Computed values

reaction Rh(hfac)(CO)2* → Rh(hfac)(CO)* + CO* on Rh(211) precovered with 5.6 NH per nm², 1.78 nm² cell, hfac: hexafluoroacetylacetonate by rev-vdW-DF2 -> dTS(Rh-C), breaking bond 2.67 Å, modulus of the imaginary harmonic frequency of the transition structure on a rigid slab 120 cm-1, net QTAIM charge on the adsorbate in the transition state -0.73 e, ZPE(TS) − ZPE(reactant state) 0.04 eV